{"compound": "LiGaS2", "space_group": "I-42d", "method": "HSE06", "computed direct band gap [eV]": 4.27, "experiment": "LiGaS2 (Pna21): band gap 4.15 eV"}